With PBEsol, we obtain for MnFe3Co (Cmmm) a lattice constant a of 3.944 Å, a lattice constant b of 19.82 Å, a lattice constant c of 2.775 Å, a density of 8.617 g/cm³, a mean distance to the nearest neighbour of 2.410 Å and a shortest distance between two atoms of 2.409 Å.
With r²SCAN+D4, we obtain for a phosphorus dopant on a tellurium site (P_Te) (site 5 of 5) in Cd4Hg2SeTe5 (P3m1) (1/15 substitution) a substitution energy of 1.2 eV.